Computed values

[PBEsol] Ti₄SiC₂Sb (space group P6̄m2), neutral vacant antimony site, supercell of 32 atoms: DOS within ~0.4 eV of EF = 0.518 states/eV per atom
[r2SCAN] Ba₄LaRu₃O₁₂ (space group R3̄m), substitutional iron impurity at the ruthenium site (site 1 of 2), 1/6 substitution (remark: not the ground state; doubtful: the run may have ended in a false, metastable or unconverged electronic or spin state): DOS within ~0.4 eV of EF = 0.250 states/eV per atom, DOS spin polarization near EF = -91.71 %, net spin magnetisation per cell = 12 μB, largest atomic spin magnetic moment = 1.626 μB
[r2SCAN] Hf₅AlSn₂ (space group C2/c), substitutional tantalum impurity at the hafnium site (15-fold site), 1/20 substitution: DOS within ~0.4 eV of EF = 0.723 states/eV per atom
[HSE06] HfCrAs (space group P31m): DOS within ~0.4 eV of EF = 0.408 states/eV per atom
[HSE06] Ti₅Ru₄Al (space group P4/mmm), neutral titanium-on-aluminum antisite defect, supercell of 40 atoms: DOS within ~0.4 eV of EF = 0.300 states/eV per atom
[PBEsol] Pd₁₃Te₃ (space group Fd3̄m), substitutional lead impurity at the palladium site (next to 10 Pd and 4 Te), 1/26 substitution: DOS within ~0.4 eV of EF = 0.613 states/eV per atom
[PBEsol] Sc5P4O (space group I4): DOS within ~0.4 eV of EF = 0.215 states/eV per atom
[r2SCAN] ScTeS (space group Cmcm), neutral tellurium-on-scandium antisite defect, supercell of 36 atoms: DOS within ~0.4 eV of EF = 0.217 states/eV per atom
[PBEsol] RhPt₅ (space group P4/mmm), substitutional palladium impurity at the platinum site (site 3 of 3), 1/45 substitution: DOS within ~0.4 eV of EF = 1.511 states/eV per atom
[MGGAC] Ca₂Pt₃InAl₄ (space group P4̄m2), substitutional yttrium impurity at the calcium site, 12.5% Y doping: DOS within ~0.4 eV of EF = 0.448 states/eV per atom
[r2SCAN] TaMo₃Ge₄Si₄ (space group Pm): DOS within ~0.4 eV of EF = 0.202 states/eV per atom
[GAM] Ru₂In₃Pb (space group Fmmm): DOS within ~0.4 eV of EF = 0.625 states/eV per atom